Relaxed structures from a DFT study of the aqueous equilibrium [Ru(H2O)6]²⁺ + C10H12N2O8⁴⁻ ⇌ [Ru(C10H12N2O8)(H2O)]²⁻ + 5 H2O; ligand, in any protonation state: ethylenediaminetetraacetate

They can include metastable forms and fragments. Learned potentials proposed many of the starting structures.

A dissolved species (10 C, 14 H, 2 N, 9 O and 1 Ru atoms, charge -2, singlet), relaxed in B3LYP-D4 in a continuum of water:
36
pbc="F F F"
Ru -0.492 0.435 0.914
O 1.447 0.596 1.714
C 2.248 -0.36 1.431
O 3.444 -0.398 1.783
C 1.67 -1.553 0.673
N 0.409 -1.262 -0.063
C -0.359 -2.516 -0.295
C -0.767 -3.419 0.88
O -0.72 -3.016 2.079
O -1.162 -4.559 0.535
C 0.715 -0.728 -1.44
C 1.061 0.749 -1.447
N -0.044 1.506 -0.802
C -1.259 1.588 -1.672
C -2.478 0.834 -1.141
O -2.376 0.266 -0.002
O -3.511 0.821 -1.842
C 0.357 2.853 -0.327
C -0.529 3.317 0.838
O -1.044 2.4 1.569
O -0.668 4.54 1.041
H 1.456 -2.305 1.444
H 2.432 -1.974 -0.001
H 0.207 -3.157 -0.992
H -1.293 -2.237 -0.805
H -0.179 -0.894 -2.056
H 1.534 -1.311 -1.892
H 1.22 1.083 -2.487
H 1.983 0.952 -0.889
H -1.556 2.64 -1.792
H -1.033 1.211 -2.679
H 0.344 3.594 -1.141
H 1.383 2.79 0.063
O -1.074 -0.579 2.768
H -0.454 -0.359 3.48
H -0.911 -1.551 2.555

A dissolved species (10 C, 12 H, 2 N, 8 O and 1 Ru atoms, charge -2, singlet), relaxed in B3LYP-D4 in a continuum of water:
33
pbc="F F F"
Ru -1.112 -0.043 -0.352
O -1.531 1.56 0.941
C -1.054 1.453 2.12
O -1.16 2.326 3.006
C -0.347 0.145 2.468
N -0.051 -0.729 1.292
C -0.518 -2.109 1.538
C -2.051 -2.181 1.386
O -2.608 -1.293 0.652
O -2.66 -3.11 1.955
C 1.372 -0.595 0.854
C 1.566 0.711 0.078
N 0.65 0.753 -1.102
C 1.149 -0.115 -2.213
C 0.461 -1.474 -2.31
O -0.595 -1.643 -1.613
O 0.941 -2.331 -3.081
C 0.313 2.101 -1.605
C -1.029 2.061 -2.362
O -1.842 1.118 -2.063
O -1.265 2.957 -3.198
H -1.017 -0.391 3.157
H 0.574 0.363 3.029
H -0.081 -2.769 0.775
H -0.218 -2.483 2.531
H 1.613 -1.46 0.222
H 2.053 -0.616 1.721
H 1.338 1.577 0.714
H 2.619 0.8 -0.239
H 2.236 -0.26 -2.13
H 0.971 0.39 -3.173
H 0.186 2.774 -0.745
H 1.101 2.516 -2.254

A dissolved species (10 C, 14 H, 2 N, 9 O and 1 Ru atoms, charge -2, singlet), relaxed in B3LYP-D4 in a continuum of water:
36
pbc="F F F"
Ru -0.363 -0.041 -1.058
O 0.362 1.92 -1.315
C 1.455 2.195 -0.714
O 1.993 3.322 -0.719
C 2.171 1.047 -0.007
N 1.296 -0.115 0.318
C 2.108 -1.352 0.473
C 3.023 -1.84 -0.661
O 3.816 -2.751 -0.322
O 2.951 -1.358 -1.83
C 0.628 0.091 1.654
C -0.59 0.994 1.58
N -1.539 0.445 0.577
C -2.237 -0.785 1.071
C -1.879 -2.069 0.323
O -1.083 -1.975 -0.671
O -2.39 -3.138 0.716
C -2.516 1.44 0.073
C -3.008 1.072 -1.334
O -2.206 0.387 -2.061
O -4.123 1.484 -1.712
H 2.943 0.712 -0.712
H 2.681 1.42 0.895
H 1.41 -2.176 0.681
H 2.753 -1.247 1.363
H 1.355 0.496 2.376
H 0.324 -0.899 2.018
H -1.058 1.06 2.578
H -0.322 2.012 1.273
H -2.027 -0.937 2.139
H -3.324 -0.65 0.984
H -2.008 2.411 -0.014
H -3.369 1.561 0.76
O 0.761 -0.552 -2.873
H 1.643 -0.878 -2.511
H 0.371 -1.307 -3.337

A dissolved species (10 C, 16 H, 2 N, 10 O and 1 Ru atoms, charge -2, singlet), relaxed in B3LYP-D4 in a continuum of water:
39
pbc="F F F"
Ru -0.269 0.984 0.174
O -2.275 0.347 0.177
C -2.51 -0.76 0.769
O -3.651 -1.243 0.922
C -1.315 -1.568 1.27
N -0.024 -0.809 1.306
C 0.48 -0.682 2.706
C -0.533 -0.328 3.808
O -0.323 -0.848 4.929
O -1.484 0.473 3.556
C 1.041 -1.528 0.545
C 0.723 -1.548 -0.931
N 0.445 -0.179 -1.485
C 1.719 0.472 -1.906
C 2.46 1.169 -0.77
O 1.758 1.542 0.233
O 3.682 1.39 -0.889
C -0.44 -0.414 -2.663
C -0.847 0.719 -3.618
O -1.424 0.318 -4.658
O -0.622 1.937 -3.356
H -1.223 -2.431 0.597
H -1.555 -1.985 2.257
H 0.945 -1.635 2.998
H 1.266 0.088 2.714
H 1.137 -2.566 0.908
H 1.991 -1.02 0.748
H 1.55 -2.018 -1.487
H -0.169 -2.159 -1.108
H 2.381 -0.25 -2.408
H 1.478 1.264 -2.627
H -1.377 -0.843 -2.28
H 0.026 -1.184 -3.301
O -0.845 2.25 1.844
O -0.586 2.807 -0.966
H -0.086 2.724 2.215
H -1.136 1.599 2.561
H 0.173 3.4 -0.851
H -0.562 2.516 -1.932

A dissolved species (10 C, 14 H, 2 N, 9 O and 1 Ru atoms, charge -2, singlet), relaxed in B3LYP-D4 in a continuum of water:
36
pbc="F F F"
Ru 0.534 -0.98 -0.09
O 0.656 -1.025 2.013
C 0.852 0.1 2.586
O 0.899 0.256 3.824
C 1.112 1.306 1.687
N 0.64 1.141 0.283
C 1.394 2.043 -0.629
C 2.927 1.982 -0.705
O 3.448 2.942 -1.323
O 3.582 1.027 -0.193
C -0.8 1.569 0.163
C -1.779 0.51 0.635
N -1.525 -0.749 -0.114
C -1.999 -0.67 -1.532
C -0.889 -0.694 -2.582
O 0.311 -0.846 -2.173
O -1.213 -0.575 -3.782
C -2.062 -1.959 0.555
C -1.276 -3.213 0.145
O -0.056 -3.037 -0.206
O -1.834 -4.326 0.216
H 2.204 1.423 1.673
H 0.685 2.214 2.142
H 1.028 1.857 -1.649
H 1.142 3.09 -0.386
H -0.959 2.506 0.722
H -0.985 1.789 -0.897
H -1.662 0.298 1.705
H -2.811 0.867 0.477
H -2.599 0.239 -1.682
H -2.664 -1.52 -1.744
H -3.136 -2.095 0.355
H -1.928 -1.842 1.64
O 2.693 -1.37 -0.094
H 3.094 -0.446 -0.132
H 2.977 -1.813 -0.907

A dissolved species with 12 outer waters (10 C, 36 H, 2 N, 20 O and 1 Ru atoms, charge -2, singlet), relaxed in B3LYP-D4 in a continuum of water:
69
pbc="F F F"
Ru 0.411 0.373 0.299
O 0.276 2.109 1.463
C 0.751 2.02 2.646
O 0.729 2.956 3.472
C 1.333 0.676 3.063
N 1.468 -0.307 1.945
C 0.852 -1.604 2.31
C -0.678 -1.514 2.18
O -1.151 -0.563 1.465
O -1.388 -2.383 2.726
C 2.873 -0.369 1.43
C 3.166 0.834 0.523
N 2.2 0.869 -0.619
C 2.538 -0.158 -1.653
C 1.661 -1.4 -1.605
O 0.649 -1.373 -0.832
O 1.952 -2.37 -2.341
C 1.978 2.189 -1.247
C 0.591 2.225 -1.92
O -0.3 1.431 -1.457
O 0.389 3.035 -2.848
H 0.654 0.271 3.826
H 2.302 0.836 3.557
H 1.195 -2.369 1.601
H 1.125 -1.931 3.327
H 2.985 -1.309 0.873
H 3.595 -0.386 2.262
H 3.065 1.774 1.079
H 4.204 0.771 0.157
H 3.593 -0.456 -1.572
H 2.411 0.273 -2.656
H 1.978 2.958 -0.461
H 2.76 2.444 -1.979
O -3.349 0.331 -4.775
H -4.277 0.607 -4.739
H -3.084 0.224 -3.828
O -1.744 -2.525 -1.454
H -2.287 -2.679 -0.647
H -0.877 -2.18 -1.134
O -5.404 -4.489 1.48
H -4.699 -3.833 1.255
H -5.836 -4.124 2.266
O 1.795 2.659 5.98
H 1.426 2.765 5.069
H 2.245 3.497 6.161
O 2.389 4.565 -3.92
H 3.22 4.23 -3.551
H 1.691 4 -3.505
O -2.58 0.025 -2.156
H -2.272 -0.899 -1.985
H -1.8 0.593 -1.959
O -4.412 -0.261 -0.027
H -3.806 -0.075 -0.78
H -4.08 0.316 0.702
O 0.033 -4.368 -2.684
H 0.75 -3.705 -2.561
H -0.741 -3.915 -2.291
O -3.423 -2.715 0.783
H -2.806 -2.557 1.533
H -3.806 -1.83 0.557
O -3.223 1.124 2.042
H -2.473 0.496 1.929
H -2.876 1.978 1.698
O -2.038 3.428 0.971
H -1.135 3.067 1.149
H -2.104 4.221 1.522
O 4.14 -2.293 -3.998
H 3.93 -2.916 -4.709
H 3.349 -2.314 -3.406

A dissolved species with 12 outer waters (10 C, 36 H, 2 N, 20 O and 1 Ru atoms, charge -2, singlet), relaxed in B3LYP-D4 in a continuum of water:
69
pbc="F F F"
Ru 0.335 -0.662 -0.003
O 0.061 0.956 1.297
C 0.429 0.764 2.5
O 0.316 1.617 3.413
C 1.011 -0.598 2.85
N 1.237 -1.491 1.671
C 0.589 -2.805 1.879
C -0.929 -2.667 1.681
O -1.336 -1.703 0.94
O -1.684 -3.498 2.227
C 2.682 -1.538 1.286
C 3.07 -0.263 0.533
N 2.211 -0.098 -0.682
C 2.637 -1.017 -1.783
C 1.763 -2.255 -1.924
O 0.682 -2.298 -1.262
O 2.137 -3.163 -2.709
C 2.073 1.286 -1.183
C 0.76 1.438 -1.967
O -0.172 0.597 -1.714
O 0.653 2.388 -2.77
H 0.302 -1.073 3.542
H 1.946 -0.455 3.411
H 0.96 -3.503 1.116
H 0.803 -3.229 2.872
H 2.834 -2.424 0.656
H 3.32 -1.65 2.178
H 2.927 0.622 1.167
H 4.136 -0.306 0.255
H 3.685 -1.321 -1.649
H 2.584 -0.486 -2.744
H 2.014 1.968 -0.323
H 2.925 1.595 -1.809
O 0.566 -5.413 -2.812
H 1.034 -6.01 -3.414
H 1.127 -4.598 -2.781
O -1.089 3.954 3.204
H -0.541 3.132 3.283
H -0.455 4.684 3.254
O 4.453 -3.012 -4.158
H 3.634 -3.05 -3.605
H 5.13 -3.451 -3.623
O -3.905 1.59 0.121
H -3.137 2.166 0.347
H -3.86 0.861 0.784
O -4.395 -3.057 2.265
H -4.686 -3.365 3.136
H -3.423 -3.25 2.237
O -3.5 -0.392 1.983
H -4.052 -1.185 2.15
H -2.686 -0.791 1.594
O -1.96 3.211 -5.853
H -2.402 3.221 -4.966
H -2.651 3.486 -6.473
O -2.863 0.711 -2.281
H -3.255 0.953 -1.407
H -1.89 0.693 -2.122
O -1.132 4.3 -1.767
H -1.294 3.898 -0.88
H -0.473 3.698 -2.175
O -3.131 3.232 -3.375
H -2.483 3.705 -2.799
H -3.083 2.301 -3.044
O 1.083 1.089 5.997
H 0.829 1.273 5.061
H 1.646 1.835 6.25
O -1.601 3.033 0.639
H -1.541 3.535 1.485
H -0.975 2.285 0.793

A dissolved species with 12 outer waters (10 C, 38 H, 2 N, 21 O and 1 Ru atoms, charge -2, singlet), relaxed in B3LYP-D4 in a continuum of water:
72
pbc="F F F"
Ru -0.368 0.198 -0.38
O -1.495 -0.955 1.022
C -2.288 -0.233 1.727
O -3.043 -0.681 2.612
C -2.317 1.262 1.4
N -1.007 1.721 0.874
C -0.026 1.901 1.987
C 1.052 0.827 2.036
O 1.194 0.082 1.012
O 1.769 0.736 3.061
C -1.105 2.917 -0.006
C 0.144 3.01 -0.866
N 0.447 1.742 -1.631
C 1.91 1.777 -1.896
C 2.611 0.632 -2.634
O 1.978 -0.354 -3.111
O 3.859 0.778 -2.716
C -0.32 1.709 -2.906
C -1.727 1.155 -2.755
O -1.962 0.433 -1.73
O -2.57 1.383 -3.653
H -2.629 1.841 2.282
H -3.073 1.397 0.613
H -0.547 1.932 2.954
H 0.494 2.864 1.882
H -2.01 2.81 -0.615
H -1.208 3.842 0.587
H 0.055 3.855 -1.567
H 1.01 3.21 -0.224
H 2.412 1.856 -0.923
H 2.155 2.698 -2.456
H -0.352 2.703 -3.378
H 0.191 1.026 -3.599
O 0.173 -1.505 -1.626
H 0.824 -1.12 -2.267
H 0.674 -2.196 -1.126
O 5.007 -1.407 -1.452
H 4.721 -0.586 -1.913
H 4.484 -2.098 -1.916
O -2.337 -3.127 3.679
H -2.656 -2.277 3.289
H -1.495 -3.283 3.195
O -1.962 2.913 -5.85
H -2.719 2.793 -6.442
H -2.175 2.363 -5.057
O 3.07 -2.928 -2.83
H 2.703 -2.035 -3.024
H 2.512 -3.262 -2.106
O 3.395 -1.583 0.79
H 2.709 -0.877 0.792
H 3.994 -1.417 0.022
O -4.891 -0.155 -3.683
H -4.083 0.407 -3.71
H -4.852 -0.534 -2.78
O 1.58 -3.384 -0.21
H 2.3 -2.808 0.15
H 0.952 -3.45 0.546
O -0.051 -3.062 2.044
H 0.693 -2.669 2.559
H -0.546 -2.292 1.675
O -4.27 -0.841 -0.998
H -3.427 -0.385 -1.236
H -4.003 -1.74 -0.755
O 2.202 -2.024 3.359
H 2.812 -2.146 2.608
H 2.071 -1.048 3.365
O 1.39 2.407 5.204
H 1.53 1.807 4.432
H 2.123 2.209 5.805
O -1.67 -2.612 6.292
H -2.092 -3.309 6.814
H -1.921 -2.813 5.355

A dissolved species with 12 outer waters (10 C, 38 H, 2 N, 21 O and 1 Ru atoms, charge -2, singlet), relaxed in B3LYP-D4 in a continuum of water:
72
pbc="F F F"
Ru -0.028 0.254 0.236
O -1.215 -0.813 1.642
C -1.971 -0.042 2.332
O -2.841 -0.452 3.125
C -1.823 1.462 2.087
N -0.482 1.798 1.543
C 0.54 1.852 2.633
C 1.672 0.84 2.493
O 1.621 0.02 1.516
O 2.591 0.853 3.339
C -0.475 3.023 0.696
C 0.754 3.004 -0.196
N 0.876 1.742 -1.018
C 2.315 1.636 -1.375
C 2.844 0.452 -2.192
O 2.082 -0.452 -2.646
O 4.09 0.476 -2.362
C 0.035 1.837 -2.242
C -1.414 1.433 -2.016
O -1.661 0.674 -1.021
O -2.285 1.816 -2.832
H -2.046 2.023 3.007
H -2.579 1.727 1.335
H 0.058 1.665 3.603
H 0.982 2.857 2.695
H -1.401 3.034 0.111
H -0.461 3.935 1.316
H 0.753 3.883 -0.86
H 1.655 3.068 0.428
H 2.882 1.625 -0.436
H 2.622 2.546 -1.922
H 0.083 2.845 -2.681
H 0.424 1.127 -2.984
O 0.313 -1.471 -1.055
H 0.933 -1.119 -1.749
H 0.812 -2.192 -0.591
O 1.611 -3.46 0.244
H 2.362 -2.971 0.669
H 0.927 -3.531 0.949
O 3.59 -1.894 1.288
H 2.974 -1.128 1.356
H 4.139 -1.744 0.483
O -4.279 -2.274 1.511
H -3.689 -3.02 1.246
H -3.767 -1.76 2.171
O -3.878 -0.929 -0.887
H -3.116 -0.309 -0.807
H -4.035 -1.312 0.009
O -2.013 -2.835 -1.756
H -1.184 -2.339 -1.566
H -2.728 -2.187 -1.562
O -1.664 3.481 -4.925
H -2.485 3.553 -5.433
H -1.886 2.879 -4.174
O -2.56 -4.268 0.576
H -2.331 -3.828 -0.278
H -1.793 -4.071 1.158
O -0.433 -3.335 2.101
H -0.312 -3.516 3.045
H -0.748 -2.395 2.037
O 2.519 2.635 5.418
H 2.553 1.989 4.669
H 3.277 2.407 5.976
O -4.961 1.198 -2.381
H -4.03 1.461 -2.565
H -4.841 0.409 -1.814
O 5.086 -1.788 -1.071
H 4.87 -0.942 -1.523
H 4.482 -2.421 -1.52
O 2.976 -3.123 -2.389
H 2.435 -3.395 -1.626
H 2.676 -2.206 -2.583
